Calculated properties

With r²SCAN, we obtain for Os4V3Li (Im-3m, no. 229) an atomic volume of 13.2 Å^3/atom.